Computed values

InGa4P5 [R3m]
functional: MACE-MPA-0+D3(BJ) (machine-learned potential)
volume: 21.4 A^3/atom